Crystal & Space group & Theory & Density of states within about 0.4 eV of the Fermi energy [states/eV per atom] \\
\hline
Pt₂CoAl₃ & P4/mmm & rSCAN & 0.431 \\